{"formula": "Cr2Li2O7", "sg": "P-1", "xc": "r2SCAN+rVV10", "K0 [GPa]": 43}